Simulation summary

Crystal, Symmetry, Theory, Shear modulus [GPa], Young's modulus [GPa]
LiMg2FeO4, Pmn21, r2SCAN+U+rVV10, 41, 109
KSn2SbSe6, No. 162, DFT-r2SCAN, 11, 28
lutetium orthoborate, No. 63, DFT-r2SCAN, 109, 274
HgCdP4, No. 7, DFT-r2SCAN, 31, 80
CsSc(SeO3)2, No. 62, r2SCAN+rVV10, 20, 50
Ni7Pd, No. 123, DFT-r2SCAN, 98, 254
MgBeSiS4, No. 82, DFT-r2SCAN, 26, 68
BiAsO2S, P21/c, r2SCAN+D4, 22, 56